C6Ta3Ti2W (P-3m1), [11-20] axis strained uniaxially by +1% / vdW-DF3-opt1 / volume 10.6 Å^3/atom
Cd4HgSe2Te3 (R3m) / GAM / formation energy per atom -0.36 eV per atom
NiAs-type MgTe, [11-20] axis strained uniaxially by +2% / DFT-PBEsol / orientationally averaged effective hole mass (harmonic average) 0.284 mₑ / E_strain 1.850 meV atom⁻¹ / uniaxial stress (tension positive) 1.139 GPa
Ge2Mn2Yb (I4/mmm), (001) plane strained biaxially by -0.8% / DFT (r2SCAN) (remark: not the ground state; 4f moments left out) / net magnetic moment μ 1.51 μB per atom
Si2H7NS (Cc), +1.5% biaxial strain in the (001) plane / TASK (remark: doubtful) / orientationally averaged effective hole mass (harmonic average) 2.026 mₑ
rhombohedral N3Na / rMS-RPBEl / orientationally averaged effective hole mass (harmonic average) 2.604 mₑ
Mn3Pt7 (C2/m), [010] axis strained uniaxially by -2% / DFT (r2SCAN) / net magnetic moment μ 1.36 μB per atom
Pd4RhZn5 (P4/mmm) / PET-MAD-S 1.6 (machine-learned potential) / volume 13.8 Å^3/atom
LiMnS4Zr (Imma) / PET-OMat-S (machine-learned potential) (remark: doubtful: it relaxed to a cell whose proportions differ from the given one's by over 8%) / modulus of rigidity (Hill average) 20.40 GPa / Young's modulus (Voigt–Reuss–Hill average) 53.82 GPa / Poisson's ratio νH in the Hill approximation 0.319 / polycrystalline longitudinal sound velocity 4.851 km s⁻¹ / aggregate shear-wave velocity VS 2.501 km s⁻¹ / Debye temperature ΘD from the average sound velocity 304.8 K
L12 Ni3Sn, [001] axis strained uniaxially by -1.2% / DFT (r2SCAN) / average electron speed at the Fermi level 1.540 10⁵ m/s / E_strain 0.962 meV atom⁻¹ / uniaxial stress (tension positive) -1.986 GPa
Nb2Si2Ti (P4/mbm), (001) plane strained biaxially by -0.75% / DFT (r2SCAN) / electronic density of states near the Fermi level (within about 0.2 eV) 0.251 states/eV per atom / E_strain 2.321 meV atom⁻¹ / average in-plane stress (σxx + σyy)/2 (tensile > 0) -2.991 GPa
NbO6TaV2 (R3), spins antiparallel between neighbouring (0001) planes / hybrid DFT (HSE06) / net magnetic moment μ 0.20 μB per atom
O8Pb5Sn3 (Cm) / DFT (r2SCAN) / formation energy per atom -1.32 eV per atom
CdHgMgS3 (C222_1) / DFT-PBEsol / orientationally averaged effective hole mass (harmonic average) 0.352 mₑ / total energy with respect to the Imm2-ordered phase 0.382 meV atom⁻¹
Al2In6O (Fm-3m) / PET-OMat-S (machine-learned potential) / min. optical phonon freq. at Γ (imag. as negative) -81.99 cm^-1
Al4Fe5Ge (P4/mmm) / MACE-MPA-0 (machine-learned potential) / min. optical phonon freq. at Γ (imag. as negative) 99.39 cm^-1